Simulation summary

1. clean Co(0001) surface, reaction [C2H5O]* + MoO2Cl2 → Cl* + [C2H5O]MoO2Cl* at a full inhibitor layer of ethanol (bound by EtOH → C2H5O* + ½ H2; 5.4 per nm²), less one molecule per cell,, 1.47 nm² periodic slab, gas held at 10 Pa: transition-state theory on rev-vdW-DF2//r2SCAN+rVV10 (remark: not checked against measurements; a lower path may exist; from a constrained structure, not a true saddle; the reference layer relaxed to a lower form; the top may be a constrained point on the way into the layer; with estimated vibrations) log10 of the net rate per site in s⁻¹ at 250 °C, for this reaction in the absence of competing ones -3.9, log10 of the net rate per site in s⁻¹ at 400 °C, for this reaction in the absence of competing ones -0.2, log10 of the net rate per site in s⁻¹ at 550 °C, for this reaction in the absence of competing ones 0.2
2. amorphous Si3N4 with 4.3×10¹⁴ cm⁻² NH2 and 4.3×10¹⁴ cm⁻² NH, reaction [C4H7O2]* + HfCl4 → Cl* + [C4H7O2]HfCl3 at a full inhibitor layer of butanoic acid (bound by nPrCOOH + NH2* → C4H7O2* + NH3; 4.3 per nm²), 1.16 nm² periodic slab, gas held at 10 Pa: transition-state theory on HSE06-D3(BJ)//r2SCAN+rVV10 (remark: not checked against measurements; a higher saddle may lie on the way; an unconfirmed saddle; its edge-sharing tetrahedra may be unusually reactive; one patch of a glass that a learned potential made; the separated products may be too high; the slab has a lower form; with estimated vibrations) log10 of the net rate per site in s⁻¹ at 150 °C, for this reaction in the absence of competing ones -24.8, log10 of the net rate per site in s⁻¹ at 250 °C, for this reaction in the absence of competing ones -19.4, log10 of the net rate per site in s⁻¹ at 350 °C, for this reaction in the absence of competing ones -16.6